Simulation summary

LaNiAgP$_{2}$ [#129] was studied in DFT-r2SCAN, where its energy of formation equals -0.9 eV/atom. CaMgAg$_{4}$ [#216] was studied in DFT-r2SCAN, where its energy of formation equals -0.2 eV/atom. Within r²SCAN+rVV10, Cs$_{2}$Rb$_{3}$H$_{5}$ [#12] is found to have an energy of formation of -0.3 eV/atom. Cs$_{2}$EuAt$_{4}$ [#139] was studied in r²SCAN+rVV10, where its energy of formation equals -1.6 eV/atom. Within DFT-r2SCAN, Li$_{3}$NpGe$_{2}$Se$_{6}$ [#12] is found to have an energy of formation of -1.0 eV/atom. Within DFT-r2SCAN, MgZrCu$_{2}$ [#225] is found to have an energy of formation of -0.2 eV/atom. Sc$_{2}$WRuC$_{3}$ [#8] was studied in DFT-r2SCAN, where its energy of formation equals -0.5 eV/atom. Within DFT-r2SCAN, AgAl6 [R-3m] is found to have an energy of formation of 0.0 eV/atom.